formula  case  theory  remark  result
amorphous Al2O3 on amorphous SiO2  O atom (bonded to 1 H at 0.97 Å, 1 Si at 1.74 Å and 1 Al at 1.82 Å; bonded to the added H; 1.2 Å into the amorphous SiO2 from the interface) at interstitial H (charge +1; 1.9 Å into the amorphous SiO2 from the interface) in a stack  PBEsol ΔSCF on HSE06 geometries  atoms' shifts narrowly missed their lab check; one small model of the interface; includes this model's interface dipole  O 1s CLS vs. mean BE inside defect-free a-Al2O3 3.83 eV; O 1s initial-state shift with respect to the average binding energy in the interior of the amorphous Al2O3 without the defect 3.05 eV; final-state term in ΔEB(O 1s), taking the interior mean of the defect-free amorphous Al2O3 as zero 0.78 eV
gaseous Ga(PH3)  name: (phosphine)gallium  binary-encounter-Bethe (BEB) theory on Hartree-Fock orbitals with an ωB97M-V threshold  not checked against measurements  8 eV total electron ionisation (EI) cross-section 1.23 Å²; 10 eV total electron ionisation (EI) cross-section 2.16 Å²; 12 eV total electron ionisation (EI) cross-section 3.12 Å²; 15 eV total electron ionisation (EI) cross-section 4.30 Å²; 20 eV total electron ionisation (EI) cross-section 6.31 Å²; 30 eV total electron ionisation (EI) cross-section 8.43 Å²
amorphous Si3N4 surface with 4.3 NH2 nm⁻² and 4.3 NH nm⁻²  reaction N-[C4H8O]* + Hf(NEtMe)4 → N-Hf(NEtMe)3* + [C4H8O]NEtMe* (Hf(NEtMe)4 = tetrakis(ethylmethylamido)hafnium) at a full inhibitor layer of butanal (bound by butanal → C4H8O*; 0.9 per nm²), cell footprint 1.16 nm²  HSE06-D3(BJ)//r²SCAN+rVV10  not checked against measurements; an unconfirmed saddle; its edge-sharing tetrahedra may be unusually reactive; one patch of a glass that a learned potential made; the slab has a lower form  TS energy relative to separated reactants 1.51 eV
the aqueous equilibrium [Hf(C2H5NO2)(OH)4(H2O)] + C2H5NO2 ⇌ [Hf(C2H4NO2)2(OH)2(H2O)] + 2 H2O  ligand, in any protonation state: glycinate  PBE0-D3(BJ)/SMD//B3LYP-D4 with no outer waters  not checked against measurements, and ωB97M-V/SMD's mean absolute error on binding constants is 8.1 log units  decadic logarithm of Keq at 25 °C 6.0